Si dangling bond back-bonded to two Si and one O near the HfSiO4/Si(001) interface, 0.6 Å into the Si from interface 2, the lower (001) face of Si against HfSiO4, total charge 0, reaction: Si• + H2 → Si-H + H; HSE06 (remark: one path at one site in one model; the released atom ends up bonded, not free; this method missed its lab check); initial-state energy relative to the isolated neutral dangling bond and gas-phase H2: 0.17 eV; energy of the transition state with respect to the neutral dangling bond plus free H2: 0.95 eV; final-state energy on the reaction path, measured from the unreacted neutral dangling bond and isolated H2: -0.23 eV; energy of the separated products relative to the separated reactants: 1.04 eV
SiO2/Si0.75Ge0.25(001) interface with the Si0.75Ge0.25 strained to Si, Si dangling bond (backed by two Si and one Ge, a centre of the Pb family) near the interface, 0.9 Å into the Si0.75Ge0.25 from interface 1, total charge 0, reaction: Si• + H2 → Si-H + H; r2SCAN+rVV10 (remark: one path at one site in one model; the released atom ends up bonded, not free; the same calculation in HSE06 missed its lab check); initial-state energy relative to the isolated neutral dangling bond and gas-phase H2: -0.03 eV; energy of the transition state with respect to the neutral dangling bond plus free H2: 1.10 eV; energy of the separated products relative to the separated reactants: 1.20 eV
•Ga≡N3 defect near the HfO2/GaN(0001) interface, 0.7 Å into the GaN from interface 1, the Ga face, (0001), of GaN against HfO2, total charge 0, reaction: Ga• + H2 → Ga-H + H; HSE06 (remark: one path at one site in one model; the released atom ends up bonded, not free; not checked against measurements); initial-state energy relative to the isolated neutral dangling bond and gas-phase H2: 0.31 eV; energy of the separated products relative to the separated reactants: 1.05 eV
three-coordinated Si bonded to one Ge, one O and one Si near the interface of HfO2/SiO2 on Si0.5Ge0.5(001) biaxially strained to Si, 0.7 Å into the Si0.5Ge0.5 from interface 1, the upper (001) face of Si0.5Ge0.5 against SiO2, total charge 0, reaction: Si• + H2 → Si-H + H; HISS (remark: one path at one site in one model; the released atom ends up bonded, not free; the same calculation in HSE06 missed its lab check); initial-state energy relative to the isolated neutral dangling bond and gas-phase H2: 0.10 eV; energy of the transition state with respect to the neutral dangling bond plus free H2: 1.16 eV; final-state energy on the reaction path, measured from the unreacted neutral dangling bond and isolated H2: 0.27 eV; energy of the separated products relative to the separated reactants: 0.92 eV
unsaturated bond on a Ga atom bonded to three N atoms, close to the interface of SiO2 on the polar faces of Al0.25Ga0.75N, 0.6 Å into the Al0.25Ga0.75N from interface 1, the metal face, (0001), of Al0.25Ga0.75N against SiO2, total charge 0, reaction: Ga• + H2 → Ga-H + H; HSE06 (remark: one path at one site in one model; the H2 is bound to the site; the released atom ends up bonded, not free; not checked against measurements); initial-state energy relative to the isolated neutral dangling bond and gas-phase H2: -0.21 eV; energy of the transition state with respect to the neutral dangling bond plus free H2: 0.85 eV; final-state energy on the reaction path, measured from the unreacted neutral dangling bond and isolated H2: -0.12 eV; energy of the separated products relative to the separated reactants: 1.21 eV
a Ga dangling bond (backed by three N) near the interface of Al2SiO5 on GaN(0001), 0.9 Å into the GaN from interface 1, the Ga face, (0001), of GaN against Al2SiO5, total charge 0, reaction: Ga• + H2 → Ga-H + H; r2SCAN (remark: one path at one site in one model; the released atom ends up bonded, not free; not checked against measurements); initial-state energy relative to the isolated neutral dangling bond and gas-phase H2: 1.03 eV; energy of the transition state with respect to the neutral dangling bond plus free H2: 1.64 eV; energy of the separated products relative to the separated reactants: 1.51 eV
dangling bond of C3≡Si• type near the SiO2/4H-SiC(1-100) interface, 0.3 Å into the 4H-SiC from interface 2, total charge 0, reaction: Si• + H2 → Si-H + H; HSE06 (remark: one path at one site in one model; this method missed its lab check); initial-state energy relative to the isolated neutral dangling bond and gas-phase H2: 0.18 eV; energy of the transition state with respect to the neutral dangling bond plus free H2: 0.92 eV; energy of the separated products relative to the separated reactants: 0.76 eV
(110) silicon with a SiO2 overlayer, Si dangling bond (backed by three Si, a centre of the Pb family) near the interface, 0.7 Å into the Si from interface 2, total charge 0, reaction: Si• + H2 → Si-H + H; RPBE (remark: one path at one site in one model; the released atom ends up bonded, not free; the same calculation in HSE06 missed its lab check); initial-state energy relative to the isolated neutral dangling bond and gas-phase H2: 0.87 eV; energy of the transition state with respect to the neutral dangling bond plus free H2: 1.76 eV; final-state energy on the reaction path, measured from the unreacted neutral dangling bond and isolated H2: 1.07 eV; energy of the separated products relative to the separated reactants: 1.42 eV
•N≡Ga3 center near the Si3N4 interface with polar GaN surfaces, 0.9 Å into the GaN from interface 2, the N face, (000-1), of GaN against Si3N4, total charge 0, reaction: N• + H2 → N-H + H; r2SCAN (remark: one path at one site in one model; the released atom ends up bonded, not free; the start is hardly a minimum; not checked against measurements); initial-state energy relative to the isolated neutral dangling bond and gas-phase H2: 0.78 eV
Si dangling bond (Si₂Ge back-bonds) near the interface of HfO2/SiO2 with Si0.75Ge0.25(001) strained to the Si lattice, 0.4 Å into the Si0.75Ge0.25 from interface 1, the upper (001) face of Si0.75Ge0.25 against SiO2, total charge 0, reaction: Si• + H2 → Si-H + H; r2SCAN (remark: one path at one site in one model; the released atom ends up bonded, not free; the same calculation in HSE06 missed its lab check); initial-state energy relative to the isolated neutral dangling bond and gas-phase H2: -0.26 eV; energy of the separated products relative to the separated reactants: 1.20 eV
an N dangling bond (backed by three Ga) near the interface of Al2O3 on Al0.25Ga0.75N(0001), 1.0 Å into the Al0.25Ga0.75N from interface 2, the N face, (000-1), of Al0.25Ga0.75N against Al2O3, total charge 0, reaction: N• + H2 → N-H + H; LC-ωPBE (remark: one path at one site in one model; not checked against measurements); initial-state energy relative to the isolated neutral dangling bond and gas-phase H2: 0.58 eV; final-state energy on the reaction path, measured from the unreacted neutral dangling bond and isolated H2: -0.07 eV; energy of the separated products relative to the separated reactants: -0.37 eV
near-interface Ge dangling bond backed by three Ge, GeO2 on Ge(001), 0.9 Å into the Ge from interface 1, total charge 0, reaction: Ge• + H2 → Ge-H + H; r2SCAN (remark: one path at one site in one model; not checked against measurements); initial-state energy relative to the isolated neutral dangling bond and gas-phase H2: 0.08 eV; energy of the transition state with respect to the neutral dangling bond plus free H2: 1.56 eV; energy of the separated products relative to the separated reactants: 1.62 eV
•N≡Ga3 center near the Si3N4 interface with polar Al0.25Ga0.75N surfaces, 0.9 Å into the Al0.25Ga0.75N from interface 2, the N face, (000-1), of Al0.25Ga0.75N against Si3N4, total charge 0, reaction: N• + H2 → N-H + H; HSE06 (remark: one path at one site in one model; the released atom ends up bonded, not free; the start is hardly a minimum; not checked against measurements); initial-state energy relative to the isolated neutral dangling bond and gas-phase H2: 0.81 eV
SiO2/Si0.5Ge0.5(001) interface with the Si0.5Ge0.5 strained to Si, Si dangling bond (backed by two Si and one Ge, a model of the Pb1 centre) near the interface, 1.0 Å into the Si0.5Ge0.5 from interface 1, total charge 0, reaction: Si• + H2 → Si-H + H; LC-ωPBE (remark: one path at one site in one model; the same calculation in HSE06 missed its lab check); initial-state energy relative to the isolated neutral dangling bond and gas-phase H2: 0.12 eV; energy of the transition state with respect to the neutral dangling bond plus free H2: 1.32 eV; final-state energy on the reaction path, measured from the unreacted neutral dangling bond and isolated H2: 1.12 eV; energy of the separated products relative to the separated reactants: 1.09 eV